First-principles data

formula	symmetry	system	method	remark	result
tetragonal HgZnSiSe4	I-4	neutral Si vacancy (V_Si), 35-atom cell	PBE	-	average outward displacement of the defect's nearest neighbors -0.517 Å; maximum host-atom displacement 0.890 Å
tetragonal Zn2CdSb2P4	P-42m	substitutional Ga on the Cd site (Ga_Cd), 1 in 4	r2SCAN	-	DOS within ~0.4 eV of EF 0.222 states/eV per atom
cubic Zr4Pd2O	Fd-3m	substitutional F on the O site (F_O), 1 in 4	PBE	-	DOS within ~0.4 eV of EF 1.010 states/eV per atom
monoclinic BaPd2As2	P2/m	neutral As vacancy (V_As), 30-atom cell	PBEsol	-	average outward displacement of the defect's nearest neighbors -0.066 Å; maximum host-atom displacement 0.218 Å
C15 Laves phase TaV2	-	neutral vanadium vacancy (Vac_V), 24-atom cell, V-rich	r²SCAN+SOC	doubtful: it includes the strain energy of another functional's geometry	energy of formation 2.88 eV
(100)-oriented D022 VAl3 surface	-	7.5 Å film	PBE	-	DOS within ~0.2 eV of EF 0.612 states/eV per atom; degree of spin polarisation around EF -11.82 %; largest local spin magnetic moment μ_spin 0.977 μB
tetragonal MoCrAl	I4mm	-	RPBE	doubtful	DOS within ~0.4 eV of EF 0.778 states/eV per atom
W3S5Se	-	neutral W vacancy (next to 5 S and 1 Se) in a sheet, 27-atom cell, from the pure elements	PBE	doubtful: it includes the strain energy of another functional's geometry	energy of formation 6.34 eV
Ta2PdSe6	C2/m	-	PBE+D3(BJ)	-	DOS within ~0.2 eV of EF 0.163 states/eV per atom
monoclinic AuSn2In2	C2	-	LDA	-	DOS within ~0.4 eV of EF 0.413 states/eV per atom
trigonal Co2NiSi6	P-3m1	substitutional Fe on the Co site (Fe_Co), 25% Fe	WC	-	DOS within ~0.4 eV of EF 0.309 states/eV per atom
GeBiSbTe4	R3m	sheet, 1 layer	r²SCAN+rVV10	doubtful	conduction band minimum below the vacuum level 4.24 eV
(110)-oriented cubic BAs surface	F-43m	11.8 Å film	SevenNet-l3i5 (machine-learned potential)	-	specific surface energy 1.01 J/m^2
monoclinic Zn3Ga2GeO8	Cm	-	SevenNet-0 (machine-learned potential)	-	ΔEf -1.61 eV atom⁻¹
SrNb3C6	R3m	-	PBE	-	calculated E_gap 0.00 eV
Ru2CoCuAl8	P4/mmm	-	WC	-	volume per atom 16.1 Å³ per atom
Mg3ZnO4	C2/m	neutral Zn vacancy, 32-atom cell	PBEsol	-	average outward displacement of the defect's nearest neighbors 0.120 Å; maximum host-atom displacement 0.125 Å
ZnSnSb2	-	(110) thin film, about 9 Å thick, with As for the outermost Sb	HSE06@PBE	-	E_vac − E_VBM 4.99 eV
(010)-oriented orthorhombic GeSiO4 surface	P21212	4.7 Å film	HSE06	-	conduction band minimum below the vacuum level 3.61 eV
orthorhombic Cd5S2Se2Te	Imm2	-	PBEsol	without LO-TO splitting	maximum zone-center phonon frequency (no LO-TO splitting) 272 cm⁻¹
(11-20)-oriented trigonal YScAlN3 surface	P3m1	8.0 Å film	PET-OMAD-S (machine-learned potential)	-	specific surface energy 2.23 J/m^2
PbSbO2Cl	Cmcm	(100) surface, 8.5 Å film	PBEsol	-	calculated E_gap 1.33 eV
CuPt-ordered InGaSb2	-	-	MACE-MPA-0+D3(BJ) (machine-learned potential)	-	volume per atom 31.7 Å³ per atom
TiSi	-	(001) thin film, about 10 Å thick, with Al for the outermost Si	LDA	-	net spin moment 0.11 μB/atom